DFT results

r²SCAN run on Ta3Ir4Zn [P4/mmm, no. 123] finished: bulk resistivity times mean free path along the axis where the product is largest = 10.5 ×10⁻¹⁶ Ω m²
r2SCAN+rVV10 run on Ba2ZnInN [P21/m, no. 11] finished: bulk resistivity times mean free path along the axis where the product is largest = 93.7 ×10⁻¹⁶ Ω m²
r²SCAN run on BaPdSn2Si [I4mm, no. 107] finished: bulk resistivity times mean free path along the axis where the product is largest = 23.4 ×10⁻¹⁶ Ω m²
r²SCAN run on Ni2HfGa [P63/mmc] finished: bulk resistivity times mean free path along the axis where the product is largest = 18.3 ×10⁻¹⁶ Ω m²
r²SCAN run on Sr3Ga3Al8 [Immm, no. 71] finished: bulk resistivity times mean free path along the axis where the product is largest = 20.8 ×10⁻¹⁶ Ω m²
r²SCAN run on Mg8In5Ga [I-4] finished: bulk resistivity times mean free path along the axis where the product is largest = 18.5 ×10⁻¹⁶ Ω m²
r²SCAN run on RhPd12Cu3 [P4/mmm, no. 123] finished: bulk resistivity times mean free path along the axis where the product is largest = 12.5 ×10⁻¹⁶ Ω m², transport spin polarisation = 33 %
r²SCAN run on Ca8GaGe2 [C2/m] finished: bulk resistivity times mean free path along the axis where the product is largest = 107 ×10⁻¹⁶ Ω m², transport spin polarisation = 41 %
r2SCAN+rVV10 run on Sr3Pd4Bi4 [Immm] finished: bulk resistivity times mean free path along the axis where the product is largest = 33.7 ×10⁻¹⁶ Ω m²
r²SCAN run on Sc5Zn4Ga [P4/mmm, no. 123] finished: bulk resistivity times mean free path along the axis where the product is largest = 20.4 ×10⁻¹⁶ Ω m²
r²SCAN run on AcPdPt2Ga2 [P-3m1, no. 164] finished: bulk resistivity times mean free path along the axis where the product is largest = 37.9 ×10⁻¹⁶ Ω m²
r²SCAN run on Hf2Pd3Cu3 [R32, no. 155] finished: bulk resistivity times mean free path along the axis where the product is largest = 16.3 ×10⁻¹⁶ Ω m²